Ni5AuAl6 (Cmmm) by DFT (r2SCAN) => real part ε_1 of the complex permittivity for 633 nm light 4.7, ε″(633 nm) 9.7
Sr2AuGa4Al3 (P-4m2) by DFT (r2SCAN) => real part ε_1 of the complex permittivity for 633 nm light 2.5, ε″(633 nm) 21
Fe2Al (Cmcm) by DFT (r2SCAN) => real part ε_1 of the complex permittivity for 633 nm light -3.5, ε″(633 nm) 13
ordered ZnIn0.5Al0.5 (R-3m) by DFT (r2SCAN) => real part ε_1 of the complex permittivity for 633 nm light -26, ε″(633 nm) 41
SrCuGaAl (R3m) by DFT (r2SCAN) => real part ε_1 of the complex permittivity for 633 nm light -2.4, ε″(633 nm) 11
WRh2Pt4 (C2/m) by DFT (r2SCAN) => real part ε_1 of the complex permittivity for 633 nm light -10, ε″(633 nm) 43
YMgGa (P6_3/mmc) by DFT (r2SCAN) => real part ε_1 of the complex permittivity for 633 nm light 7.1, ε″(633 nm) 27
Sc4BS3 (Cmmm) by DFT (r2SCAN) => real part ε_1 of the complex permittivity for 633 nm light 2.4, ε″(633 nm) 9.0
RhPdGe2 (P2_1/m) by DFT (r2SCAN) => real part ε_1 of the complex permittivity for 633 nm light 7.8, ε″(633 nm) 20
NdTiGe (P4/nmm) by DFT (r2SCAN) => real part ε_1 of the complex permittivity for 633 nm light 9.4, ε″(633 nm) 17
AgSe3 (I4/mmm) by DFT (r2SCAN) => real part ε_1 of the complex permittivity for 633 nm light -23, ε″(633 nm) 4.2
Eu2NH (R-3m) by DFT (r2SCAN) => real part ε_1 of the complex permittivity for 633 nm light 2.5, ε″(633 nm) 2.0